DFT results

compound	space group	system	method	remark	E_form [eV]
Ga2AlSb3	Pmm2	neutral Sb vacancy (site 1 of 4), 24-atom cell, from the pure elements	r2SCAN+D3(BJ)	doubtful: it includes the strain energy of another functional's geometry	3.7
Ti8Al3	#12	neutral Vac_Al defect (next to 12 Ti), supercell of 33 atoms, under aluminum-rich conditions	DFT-PBEsol	-	3.4
Fe5Ga3	Cmmm	neutral Fe-on-Ga antisite (next to 10 Fe and 2 Ga), 32-atom cell, Fe-rich	r2SCAN+rVV10	doubtful: it includes the strain energy of another functional's geometry	0.4
ReSSe	#119	neutral Vac_Re defect, 24-site supercell, all Δμ = 0 relative to the elemental phases	DFT-HSE06	doubtful: it includes the strain energy of another functional's geometry	4.0
TiPt2SSe5	#156	neutral Vac_Se defect (site 2 of 5), 36-site supercell, all Δμ = 0 relative to the elemental phases	HSE06+D3(BJ)	doubtful: it includes the strain energy of another functional's geometry	2.5
ordered GaAs0.625Sb0.375	#25	neutral Vac_Ga defect (site 3 of 6), 32-site supercell, all Δμ = 0 relative to the elemental phases	DFT-PBEsol	-	2.7
La3Cu8Zn	#156	neutral Vac_La defect (next to 12 Cu, 1 La and 3 Zn), 36-site supercell, all Δμ = 0 relative to the elemental phases	r2SCAN+SOC	doubtful: it includes the strain energy of another functional's geometry	1.3
KAs4O6Br	#191	neutral Vac_As defect, 36-site supercell, all Δμ = 0 relative to the elemental phases	GAM	doubtful: it includes the strain energy of another functional's geometry	5.7
HfTiGe	#139	neutral B_i defect, 30-site supercell, all Δμ = 0 relative to the elemental phases	DFT-r2SCAN	-	-0.4
Hf4O	#221	neutral O_i defect, supercell of 40 atoms, under hafnium-rich conditions	DFT-HSE06	doubtful: it includes the strain energy of another functional's geometry	0.4
In4Ga2AsSb5	P3m1	neutral Sb-on-In antisite (site 1 of 4), 36-atom cell, from the pure elements	SOGGA	doubtful: it includes the strain energy of another functional's geometry	1.2
In2Al2N3P	#6	neutral Vac_N defect (site 1 of 3), 32-site supercell, all Δμ = 0 relative to the elemental phases	DFT-HSE06	doubtful: it includes the strain energy of another functional's geometry	1.2
Ba2Au4Zn3Ga	P-4m2	neutral Zn vacancy (4-fold site), 30-atom cell, from the pure elements	mBEEF	doubtful: it includes the strain energy of another functional's geometry	0.6
Mo2Ru2CN	#6	neutral Vac_Ru defect (next to 1 C and 2 N), 36-site supercell, all Δμ = 0 relative to the elemental phases	DFT-r2SCAN	-	1.1
LiAgCl2	#115	neutral Ar_i defect, 32-site supercell, all Δμ = 0 relative to the elemental phases	DFT-PBEsol	-	1.2
Cd2HgSeTe2	#156	neutral H_i defect, 36-site supercell, all Δμ = 0 relative to the elemental phases	DFT-PBEsol	doubtful	1.3
Ta3Sn	P4/mmm	neutral Ta-on-Sn antisite, 32-atom cell, Ta-rich	DFT-PBEsol	-	0.1
ScInAl2N4	#156	neutral Vac_N defect (next to 3 Al and 1 In), 32-site supercell, all Δμ = 0 relative to the elemental phases	DFT (LDA)	doubtful: it includes the strain energy of another functional's geometry	5.1
Fe14ZnGe	Cmmm	neutral Fe vacancy (site 6 of 6), 32-atom cell, from the pure elements	PET-OMat-S (machine-learned potential)	-	1.6
Pb3Zr2TiO9	#38	neutral Vac_Zr defect, 30-site supercell, all Δμ = 0 relative to the elemental phases	DFT-PBEsol	-	13.3
W2Mo2Ir3Pt	Pmm2	neutral Mo vacancy, 32-atom cell, from the pure elements	DFT-HSE06	doubtful: it includes the strain energy of another functional's geometry	3.7
Zn2TiO4	Imma	neutral Zn vacancy (4-fold site), 28-atom cell, from the pure elements	DFT-r2SCAN	-	6.0
Rb2OsF6	#164	neutral F_i defect, 27-site supercell, all Δμ = 0 relative to the elemental phases	r2SCAN+rVV10	doubtful: it includes the strain energy of another functional's geometry	-2.1
Cs2NaMnH6	#164	neutral Vac_H defect, 30-site supercell, all Δμ = 0 relative to the elemental phases	DFT-HSE06	doubtful: it includes the strain energy of another functional's geometry	0.1
Na3PoF	Pm-3m	neutral Na vacancy, 40-atom cell, from the pure elements	optB86b-vdW	doubtful: it includes the strain energy of another functional's geometry	2.1
Sc3Cu6Ga5	#12	neutral Vac_Ga defect (5-fold site), 28-site supercell, all Δμ = 0 relative to the elemental phases	DFT (LDA)	doubtful: it includes the strain energy of another functional's geometry	2.2
Rh2Sb	#62	neutral Vac_Rh defect (site 2 of 2), supercell of 24 atoms, under rhodium-rich conditions	DFT-HSE06	doubtful: it includes the strain energy of another functional's geometry	0.9
V2MoCr	#225	neutral vanadium antisite on the chromium site, 32-site supercell, all Δμ = 0 relative to the elemental phases	MACE-MPA-0 (machine-learned potential)	-	0.0
YScGe2	#26	neutral Sc_Y defect, 32-site supercell, all Δμ = 0 relative to the elemental phases	TM	doubtful: it includes the strain energy of another functional's geometry	0.2
Al4N2PAs	#156	neutral Vac_N defect (site 2 of 2), 32-site supercell, all Δμ = 0 relative to the elemental phases	PBEsol+D3(BJ)+SOC	doubtful: it includes the strain energy of another functional's geometry	3.6
ScMnFe4	#216	neutral Vac_Mn defect, 24-site supercell, all Δμ = 0 relative to the elemental phases	MACE-MPA-0 (machine-learned potential)	-	2.1
YRuGa	#187	neutral Vac_Ru defect, 36-site supercell, all Δμ = 0 relative to the elemental phases	SevenNet-l3i5 (machine-learned potential)	-	0.1